crystal & symmetry & system & functional & wavenumber of the lowest-lying optical phonon at the Brillouin zone centre (negative if imaginary) [cm-1] \\
\hline
CaMnCr₄Se₈ & F4̄3m & +1% uniaxial strain along [111] & PET-OMat-S (machine-learned potential) & 74.35 \\
Ba₄SiGeO₈ & Pmn2₁ & - & r²SCAN & 33.12 \\
FeS & P4/nmm & +2% uniaxial strain along [100], other dimensions held & HSE06+D3(BJ) & 272.0 \\
BaCa₂SeO₆ & R3̄ & - & optB88-vdW & 86.47 \\